{"compound": "gas-phase ligand exchange Ti(N(CH3)2)2Cl2 + SiH2Cl2 → Ti(N(CH3)2)Cl3 + SiH2ClN(CH3)2", "method": "ωB97X-D3(BJ)", "ΔSTS (298 K, 1 bar, singlet, step 1 of 2, vs. separated reactants) [J/(mol K)]": -196.8, "ΔZPVE (TS minus isolated reactants, singlet PES, step 1 of 2) [kJ/mol]": 5.0}
{"compound": "oxygen-transfer redox reaction Pt(PF3)3(g) + N2O(g) → PtO(PF3)3(g) + N2(g)", "method": "ωB97X-D3(BJ)", "S(TS) − S(reactants) at 298 K and 1 bar, triplet path, step 2 of 2, reactants at infinite separation [J/(mol K)]": -124.2, "ΔZPE‡ of step 2 of 2, triplet, vs. separated reactants [kJ/mol]": -8.3}
{"compound": "gas-phase ligand exchange Pt(acac)2 + Al(CH3)2Cl → Pt(acac)Cl + Al(acac)(CH3)2", "system": "acac: acetylacetonate", "method": "ωB97X-D3(BJ)", "ΔSTS (298 K, 1 bar, singlet, step 1 of 2, vs. separated reactants) [J/(mol K)]": -188.3, "ΔZPVE (TS minus isolated reactants, singlet PES, step 1 of 2) [kJ/mol]": 2.5}
{"compound": "gas-phase ligand-exchange reaction RuCl4 + Al(C2H5)3 → Ru(C2H5)Cl3 + Al(C2H5)2Cl", "method": "ωB97X-D3(BJ) (ωB97X-V for some structures)", "remark": "a ground state's spin is unsure", "ΔS‡ at 298 K and 1 bar, singlet, vs. separated reactants [J/(mol K)]": -180.0, "zero-point energy correction to the transition-state enthalpy relative to separated reactants, singlet pathway [kJ/mol]": 2.3}
{"compound": "gas-phase conversion of Sc(N(CH3)2)3 to Sc(N(CH3)2)2(SiH3) by Si2H6 with elimination of SiH3N(CH3)2", "method": "ωB97X-D3(BJ)", "ΔSTS (298 K, 1 bar, singlet, step 2 of 2, vs. separated reactants) [J/(mol K)]": -189.8, "ΔZPVE (TS minus isolated reactants, singlet PES, step 2 of 2) [kJ/mol]": 8.6}
{"compound": "gas-phase ligand exchange Nb((CH3)3CN)(N(CH3)2)3 + SiH2I2 → Nb((CH3)3CN)(N(CH3)2)2I + SiH2IN(CH3)2", "method": "ωB97X-D3(BJ)", "ΔSTS (298 K, 1 bar, singlet, step 2 of 2, vs. separated reactants) [J/(mol K)]": -219.5, "ΔZPVE (TS minus isolated reactants, singlet PES, step 2 of 2) [kJ/mol]": 10.0}
{"compound": "gas-phase addition MoO2(acac)2 + BCl3 → MoO(BCl2O)(acac)2Cl", "system": "acac: acetylacetonate", "method": "ωB97X-D3(BJ)", "ΔSTS (298 K, 1 bar, singlet, step 2 of 2, vs. separated reactants) [J/(mol K)]": -194.8, "ΔZPVE (TS minus isolated reactants, singlet PES, step 2 of 2) [kJ/mol]": 4.5}
{"compound": "gas-phase protolysis Ru(C2H5)Cp(CO)2 + H2O2 → Ru(OOH)Cp(CO)2 + C2H6", "method": "ωB97X-D3(BJ)", "ΔSTS (298 K, 1 bar, singlet, step 2 of 2, vs. separated reactants) [J/(mol K)]": -153.2, "ΔZPVE (TS minus isolated reactants, singlet PES, step 2 of 2) [kJ/mol]": 2.1}